First-principles data

According to ωB97M-V/SMD//B3LYP-D4, the aqueous cleavage of the Si-O bond of Si(C2H5)(OH)2-OSiH3 (a cluster model of a low-k film or a silane's monolayer) by water (3 further explicit waters, in pure water, associative path) (remark: this method missed its lab check; in ωB97M-V/SMD it lies below a neighboring minimum, so is no barrier from that side) has a Gibbs energy of the first transition state relative to the separated reactants (Si-O forms and 2 H transfers, 25 °C) of 106.5 kJ/mol and a Gibbs energy of the second transition state relative to the separated reactants (Si-O breaks and H transfer, 25 °C) of 107.5 kJ/mol.
At the DLPNO-CCSD(T)/CBS//B3LYP-D4 plus ωB97M-V/SMD solvation level, the aqueous oxidation of the Si-As bond of SiH2(OH)-AsH2 (a cluster model of arsenic-doped silicon) by H2O2 (3 further explicit waters, etchant at 1 mol/L, multistep oxidation) (remark: this method missed its lab check; in ωB97M-V/SMD it lies below a neighboring minimum, so is no barrier from that side) shows a Gibbs energy of the first transition state relative to the separated reactants (Si-O forms and H transfer, 25 °C) of 74.2 kJ/mol.
At the r2SCAN-D4/SMD//B3LYP-D4 level, the aqueous Al(OH)$_{2}$(H$_{2}$O)-NHAl(OH)$_{2}$(H$_{2}$O) + Cl⁻ reaction (Al–N cleavage, AlN cluster model) (3 additional explicit H₂O, etchant at 1 mol L⁻¹, path starting with binding of the new group at the metal center) (remark: this method missed its lab check; in ωB97M-V/SMD it lies below a neighboring minimum, so is no barrier from that side; includes the metal's uptake of water; the metal may hold too few waters; forms with a further bridge, which can be much lower, were left out) shows a Gibbs energy of the first transition state relative to the separated reactants (Al-Cl forms, 25 °C) of 7.0 kJ/mol.
At the PBE0-D3(BJ)/SMD//B3LYP-D4 level, Ge-Si bond breaking by H2O in the water-solvated GeF$_{3}$-SiH$_{3}$ cluster model of SiGe (associative pathway in pure water, 3 extra explicit H2O) (remark: this method missed its lab check; no saddle was found, so a constrained structure stands in for it) shows a Gibbs energy of the first transition state relative to the separated reactants (Ge-O forms, 25 °C) of 22.6 kJ/mol.
At the LC-ωPBE-D3(BJ)/SMD//B3LYP-D4 level, the aqueous Si–Ge oxidation reaction between H$_{2}$O$_{2}$ and the Si(GeH$_{3}$)$_{2}$F–GeH$_{3}$ molecular cluster model of SiGe (3 extra explicit H2O, [etchant] = 1 M, multistep oxidation pathway) (remark: this method missed its lab check; in ωB97M-V/SMD it lies below a neighboring minimum, so is no barrier from that side) shows a Gibbs energy of the first transition state relative to the separated reactants (Si-O forms and H transfer, 25 °C) of 48.5 kJ/mol.
At the ωB97M-V/C-PCM//B3LYP-D4 level, the aqueous Ga–Sb oxidation reaction between Br$_{2}$ and the GaCl$_{2}$(H$_{2}$O)–SbH$_{2}$ molecular cluster model of GaSb (3 extra explicit H2O, [etchant] = 1 M, multistep oxidation pathway) (remark: this method missed its lab check; no saddle was found, so a constrained structure stands in for it; in ωB97M-V/SMD it lies below a neighboring minimum, so is no barrier from that side; includes the metal's uptake of water; the metal may hold too few waters) shows a Gibbs energy of the first transition state relative to the separated reactants (Sb-Br forms and Br-Br breaks, 25 °C) of 4.3 kJ/mol.
According to LC-ωPBE-D3(BJ)/SMD//B3LYP-D4, the aqueous cleavage of the Si-Si bond of Si(SiH3)2F-SiH3 (a cluster model of silicon) by F⁻ (3 further explicit waters, etchant at 1 mol/L, associative path) (remark: this method missed its lab check; no saddle was found, so a constrained structure stands in for it) has a Gibbs energy of the first transition state relative to the separated reactants (Si-F forms, 25 °C) of 36.3 kJ/mol and a Gibbs energy of the second transition state relative to the separated reactants (Si-Si breaks, 25 °C) of 90.7 kJ/mol.
According to PBE0-D3(BJ)/SMD//B3LYP-D4, the aqueous cleavage of the Si-O bond of SiH-O at a corner of the cage Si4O6, whose other corners bear H (a cluster model of hydrogen silsesquioxane) by HF2⁻ (explicit solvation by 3 further H2O, 1 mol dm⁻³ etchant, by an associative mechanism) (remark: this method missed its lab check; no saddle was found, so a constrained structure stands in for it) has a Gibbs energy of the first transition state relative to the separated reactants (Si-F forms, 25 °C) of 33.0 kJ/mol.
According to ωB97M-V/SMD//B3LYP-D4, the aqueous cleavage of the Si-Si bond of SiH(SiH3)(OH)-SiH3 (a cluster model of silicon) by water (3 further explicit waters, in pure water, associative path) (remark: this method missed its lab check; in ωB97M-V/SMD it lies below a neighboring minimum, so is no barrier from that side) has a Gibbs energy of the first transition state relative to the separated reactants (Si-O forms and 2 H transfers, 25 °C) of 89.6 kJ/mol.
According to PBE0-D3(BJ)/SMD//B3LYP-D4, the aqueous oxidation of the Si-Ge bond of SiH2F-GeH3 (a cluster model of SiGe) by peracetic acid (3 further explicit waters, etchant at 1 mol/L, multistep oxidation) (remark: this method missed its lab check; in ωB97M-V/SMD it lies below a neighboring minimum, so is no barrier from that side) has a Gibbs energy of the first transition state relative to the separated reactants (Si-O forms and H transfer, 25 °C) of 31.1 kJ/mol.
At the ωB97M-V/SMD//B3LYP-D4 level, Ge-O bond breaking by H2O in the water-solvated Ge(OH)$_{3}$-OGe(OH)$_{3}$ cluster model of GeO$_{2}$ (associative pathway in pure water, 3 extra explicit H2O) (remark: this method missed its lab check; in ωB97M-V/SMD it lies below a neighboring minimum, so is no barrier from that side) shows a Gibbs energy of the first transition state relative to the separated reactants (Ge-O forms, 25 °C) of 27.0 kJ/mol, a Gibbs energy of the second transition state relative to the separated reactants (H transfer, 25 °C) of 41.0 kJ/mol and a Gibbs energy of the third transition state relative to the separated reactants (H transfer, 25 °C) of 41.4 kJ/mol.
According to LC-ωPBE-D3(BJ)/SMD//B3LYP-D4, the breaking of the silicon–oxygen bond of Si(OH)$_{3}$–OB(OH)$_{2}$, a molecular model of borosilicate glass, by solvent water (associative pathway in pure water, 3 extra explicit H2O) (remark: this method missed its lab check; in ωB97M-V/SMD it lies below a neighboring minimum, so is no barrier from that side) has a Gibbs energy of the first transition state relative to the separated reactants (Si-O forms, 25 °C) of 50.9 kJ/mol and a Gibbs energy of the third transition state relative to the separated reactants (Si-O breaks and H transfer, 25 °C) of 71.8 kJ/mol.
At the ωB97M-V/SMD//B3LYP-D4 level, the aqueous cleavage of the Si-Br bond of SiH2(SiH3)-Br (a cluster model of silicon after a halogen's etch) by HF (3 further explicit waters, etchant at 1 mol/L, associative path) (remark: this method missed its lab check; in ωB97M-V/SMD it lies below a neighboring minimum, so is no barrier from that side) shows a Gibbs energy of the first transition state relative to the separated reactants (Si-F forms and 2 H transfers, 25 °C) of 26.9 kJ/mol.
At the ωB97M-V/C-PCM//B3LYP-D4 level, the cleavage of the Ge–H bond in the GeH(SiH$_{3}$)F–H cluster model of SiGe by OH⁻ in aqueous solution (explicit solvation by 3 further H2O, 1 mol dm⁻³ etchant, by an associative mechanism) (remark: this method missed its lab check; no saddle was found, so a constrained structure stands in for it) shows a Gibbs energy of the first transition state relative to the separated reactants (Ge-O forms, 25 °C) of 41.4 kJ/mol.
According to r2SCAN-D4/SMD//B3LYP-D4, OH⁻-induced Si–H bond rupture in Si(SiH$_{3}$)$_{2}$F-H (a molecular model of silicon) in aqueous media (explicit solvation by 3 further H2O, 1 mol dm⁻³ etchant, by an associative mechanism) (remark: this method missed its lab check; in ωB97M-V/SMD it lies below a neighboring minimum, so is no barrier from that side) has a Gibbs energy of the first transition state relative to the separated reactants (Si-O forms and 2 H transfers, 25 °C) of 26.4 kJ/mol.
At the ωB97M-V/C-PCM//B3LYP-D4 level, the Si-F cleavage reaction between the OH⁻ anion and halogen-etched silicon in aqueous media (cluster model: Si(SiH$_{3}$)$_{3}$-F) (explicit solvation by 4 further H2O, 1 mol dm⁻³ etchant, by an associative mechanism) (remark: this method missed its lab check; in ωB97M-V/SMD it lies below a neighboring minimum, so is no barrier from that side) shows a Gibbs energy of the first transition state relative to the separated reactants (Si-O forms and H transfer, 25 °C) of 14.2 kJ/mol.
According to ωB97M-V/SMD//B3LYP-D4, the neutral aqueous hydrolysis of Si(SiH$_{3}$)$_{2}$(OH)-H (a molecular model of silicon) at the Si–H bond (associative pathway in pure water, 3 extra explicit H2O) (remark: this method missed its lab check; in ωB97M-V/SMD it lies below a neighboring minimum, so is no barrier from that side) has a Gibbs energy of the first transition state relative to the separated reactants (Si-O forms and 2 H transfers, 25 °C) of 91.0 kJ/mol.
According to ωB97M-V/SMD//B3LYP-D4, Si–H oxidation in Si(SiH$_{3}$)$_{2}$F–H (Si cluster model) by H$_{2}$O$_{2}$(aq) (3 extra explicit H2O, [etchant] = 1 M, multistep oxidation pathway) (remark: this method missed its lab check; in ωB97M-V/SMD it lies below a neighboring minimum, so is no barrier from that side) has a Gibbs energy of the first transition state relative to the separated reactants (Si-O forms and H transfer, 25 °C) of 35.1 kJ/mol.
According to ωB97M-V/C-PCM//B3LYP-D4, the Ge-N bond-breaking reaction in wet etching of an oxidized germanium nitride surface (modeled as the cluster Ge(OH)$_{3}$-NHGe(OH)$_{3}$) by aqueous HF$_{2}$⁻ (explicit solvation by 3 further H2O, 1 mol dm⁻³ etchant, by an associative mechanism) (remark: this method missed its lab check; in ωB97M-V/SMD it lies below a neighboring minimum, so is no barrier from that side) has a Gibbs energy of the first transition state relative to the separated reactants (Ge-F forms, 25 °C) of 13.3 kJ/mol.
According to PBE0-D3(BJ)/SMD//B3LYP-D4, the aqueous oxidation of the Si-H bond of Si(NH2)3-H (a cluster model of hydrogen-rich nitride or polysilazane) by peracetic acid (3 further explicit waters, etchant at 1 mol/L, multistep oxidation) (remark: this method missed its lab check; the vibrations don't confirm a saddle) has a Gibbs energy of the first transition state relative to the separated reactants (Si-O forms, 25 °C) of 22.8 kJ/mol.
According to ωB97M-V/C-PCM//B3LYP-D4, Ge–Si bond cleavage in Ge(GeH$_{3}$)(SiH$_{3}$)(OH)-SiH$_{3}$ (a cluster model of SiGe) by HF$_{2}$⁻ in aqueous solution (direct reaction in 1 M etchant without forming an adduct, 3 extra explicit solvent waters) (remark: this method missed its lab check; no saddle was found, so a constrained structure stands in for it) has a Gibbs energy of the first transition state relative to the separated reactants (Ge-F forms and Ge-Si breaks, 25 °C) of 148.6 kJ/mol.
According to DLPNO-CCSD(T)/CBS//B3LYP-D4 plus ωB97M-V/SMD solvation, the solution-phase Si-Si bond oxidation of Si(SiH$_{3}$)(OH)$_{2}$-SiH$_{3}$ (Si cluster model, oxidizer: H$_{2}$O$_{2}$, solvent: water) (3 extra explicit H2O, [etchant] = 1 M, multistep oxidation pathway) (remark: this method missed its lab check; in ωB97M-V/SMD it lies below a neighboring minimum, so is no barrier from that side) has a Gibbs energy of the first transition state relative to the separated reactants (Si-O forms and H transfer, 25 °C) of 79.0 kJ/mol.
At the ωB97M-V/SMD//B3LYP-D4 level, Si-C bond breaking by aqueous F⁻ etchant on SiC or SiCO (both represented by the Si(OH)$_{3}$-CH$_{2}$SiH$_{3}$ cluster) (explicit solvation by 3 further H2O, 1 mol dm⁻³ etchant, by an associative mechanism) (remark: this method missed its lab check; in ωB97M-V/SMD it lies below a neighboring minimum, so is no barrier from that side) shows a Gibbs energy of the first transition state relative to the separated reactants (Si-F forms, 25 °C) of 42.9 kJ/mol.
At the PBE0-D3(BJ)/SMD//B3LYP-D4 level, the aqueous cleavage of the Si-O bond of SiF2-O in the ring SiF2O(SiH2O) (a cluster model of strained SiO2) by F⁻ (explicit solvation by 3 further H2O, 1 mol dm⁻³ etchant, by an associative mechanism) (remark: this method missed its lab check; no saddle was found, so a constrained structure stands in for it; in ωB97M-V/SMD it lies below a neighboring minimum, so is no barrier from that side) shows a Gibbs energy of the first transition state relative to the separated reactants (Si-F forms, 25 °C) of 35.8 kJ/mol.
At the r2SCAN-D4/SMD//B3LYP-D4 level, the aqueous cleavage of the Si-H bond of SiH-H on an edge of a ten-atom cage cut from silicon and capped with H, as on a (100) face (a cluster model of silicon) by HF (explicit solvation by 3 further H2O, 1 mol dm⁻³ etchant, by an associative mechanism) (remark: this method missed its lab check; in ωB97M-V/SMD it lies below a neighboring minimum, so is no barrier from that side) shows a Gibbs energy of the first transition state relative to the separated reactants (Si-F forms and 2 H transfers, 25 °C) of 69.2 kJ/mol.
According to PBE0-D3(BJ)/SMD//B3LYP-D4, attack by H$_{2}$O$_{2}$, with retention of its O–O bond, that ruptures the Si–O bond of a Si(OH)$_{3}$-OSiH$_{3}$ cluster representing SiO$_{2}$ in aqueous medium (explicit solvation by 3 further H2O, 1 mol dm⁻³ etchant, by an associative mechanism) (remark: this method missed its lab check; in ωB97M-V/SMD it lies below a neighboring minimum, so is no barrier from that side) has a Gibbs energy of the first transition state relative to the separated reactants (Si-O forms and H transfer, 25 °C) of 67.0 kJ/mol.
According to ωB97M-V/C-PCM//B3LYP-D4, the aqueous-phase H$_{2}$O$_{2}$ oxidation of the Si-Si bond in a SiH$_{2}$(OH)-Si(SiH$_{3}$)$_{2}$GeH$_{3}$ cluster representing SiGe (3 extra explicit H2O, [etchant] = 1 M, multistep oxidation pathway) (remark: this method missed its lab check; in ωB97M-V/SMD it lies below a neighboring minimum, so is no barrier from that side) has a Gibbs energy of the first transition state relative to the separated reactants (Si-O forms and H transfer, 25 °C) of 73.4 kJ/mol and a Gibbs energy of the second transition state relative to the separated reactants (H transfer, 25 °C) of 80.2 kJ/mol.
At the ωB97M-V/SMD//B3LYP-D4 level, aqueous-phase Ge–Si bond scission by OH⁻ in the Ge(OSiH$_{3}$)$_{3}$-SiH$_{3}$ model cluster for SiGe under native oxide (explicit solvation by 3 further H2O, 1 mol dm⁻³ etchant, by an associative mechanism) (remark: this method missed its lab check; in ωB97M-V/SMD it lies below a neighboring minimum, so is no barrier from that side) shows a Gibbs energy of the first transition state relative to the separated reactants (Ge-O forms and H transfer, 25 °C) of 33.5 kJ/mol.
At the DLPNO-CCSD(T)/CBS//B3LYP-D4 plus ωB97M-V/SMD solvation level, F⁻-induced Si–N bond scission in SiF$_{3}$-NHSiH$_{3}$ (a cluster representing silicon nitride) in water (explicit solvation by 3 further H2O, 1 mol dm⁻³ etchant, by an associative mechanism) (remark: this method missed its lab check; in ωB97M-V/SMD it lies below a neighboring minimum, so is no barrier from that side; the vibrations don't confirm a saddle) shows a Gibbs energy of the first transition state relative to the separated reactants (Si-F forms, 25 °C) of 21.8 kJ/mol.
According to PBE0-D3(BJ)/SMD//B3LYP-D4, silicon–hydrogen bond scission in Si(OH)F$_{2}$-H on reaction with HF$_{2}$⁻ under aqueous conditions (explicit solvation by 3 further H2O, 1 mol dm⁻³ etchant, by an associative mechanism) (remark: this method missed its lab check; in ωB97M-V/SMD it lies below a neighboring minimum, so is no barrier from that side) has a Gibbs energy of the first transition state relative to the separated reactants (Si-F forms, 25 °C) of 19.2 kJ/mol.
According to PBE0-D3(BJ)/SMD//B3LYP-D4, the GeF$_{3}$-OSiH$_{3}$ + HF$_{2}$⁻ reaction (aqueous, Ge-O cleavage, SiGe oxide cluster model) (explicit solvation by 3 further H2O, 1 mol dm⁻³ etchant, by an associative mechanism) (remark: this method missed its lab check; no saddle was found, so a constrained structure stands in for it; in ωB97M-V/SMD it lies below a neighboring minimum, so is no barrier from that side) has a Gibbs energy of the first transition state relative to the separated reactants (Ge-F forms, 25 °C) of 31.4 kJ/mol.
According to r2SCAN-D4/SMD//B3LYP-D4, Ga–As bond cleavage in Ga(OH)$_{2}$(H$_{2}$O)-AsH$_{2}$ (a cluster model of GaAs) by OH⁻ in aqueous solution (microsolvated by 4 additional H2O, c(etchant) = 1 mol/L, bond hydrolysis) (remark: this method missed its lab check; no saddle was found, so a constrained structure stands in for it; includes the metal's uptake of water; the metal may hold too few waters) has a Gibbs energy of the first transition state relative to the separated reactants (Ga-O forms and Ga-As breaks, 25 °C) of 24.5 kJ/mol.